First-principles data

| crystal | space group | case | method | lattice constant a [Å] | lattice parameter b [Å] | c-axis lattice parameter [Å] | average bond length at the dopant site (4 nearest neighbors) [Å] | relative change in volume per atom [%] |
|---|---|---|---|---|---|---|---|---|
| Si5C2Ge3 | Cm | gallium dopant on a silicon site (site 3 of 5), 1 of 15 replaced | PBE | 6.216 | 3.589 | 15.31 | 2.362 | 0.263 |